DFT results

According to r²SCAN, a-HfO2/a-SiO2 interface with a nearby oxygen vacancy (2.0 Å into the amorphous HfO2 from interface 1, total charge 0, reaction: among the atoms of the O vacancy + H2, a step that breaks Hf-H, Hf-O, Hf-H, Hf-O, Hf-O and Hf-H and forms Hf-O, Hf-H, Hf-O, Hf-O, Hf-O, Hf-O, Hf-H, Hf-H and O-Si) (remark: one path at one site in one model; a more direct path may be much lower; may include a change elsewhere in the stack; a doubtful saddle; no saddle lies above both ends; not checked against measurements) has a reverse reaction barrier of 1.16 eV.
At the PBE0-D3(BJ) on r²SCAN+rVV10 geometries level, the reaction Si-H + CH3OH → Si-OCH3 + H2 of one molecule with one Si-H bond in hydrogenated amorphous silicon nitride (SiN:H) with 20% H (modelled as Si44N62H26) (at one 1.48 Å bond picked for a low transition state, with the attacked Si bonded to 1 H and 3 N, and the leaving H to 1 Si) (remark: barely checked against measurements; the glass is a bond-switching model; probably about 0.2 eV too low, to judge by coupled cluster on molecules) shows an energy of the activated complex relative to the free gas and the bare glass of 0.72 eV and an activation energy Ea from the lowest-energy pre-reaction state at the bond of 1.56 eV.
At the CCSD(T)//PBE0-D3(BJ) level, the gas-phase reaction La(iPr)3 → LaH(iPr)2 + propene (remark: not checked against measurements; the saddle lies below the separated products) shows a Δ‡H at 298 K (one step) of 60.9 kJ/mol.
At the r²SCAN+rVV10 level, Hf0.5Zr0.5O2:Zn (3.12 cat%) in the monoclinic P21/c phase with compensating V_O on 1.56% of sites (epitaxial constraint: polar phase (111), biaxial strain -2%, orientation of lowest energy for this phase, 1 SQS, Zr16Hf15ZnO63) (remark: the monoclinic phase is strongly distorted) shows an effective coordination number around Zn of 4.9, an average bond length of Zn of 2.073 Å, an effective coordination number around Hf of 6.4, an average bond length of Hf of 2.110 Å, an effective coordination number around Zr of 6.3 and an average bond length of Zr of 2.124 Å.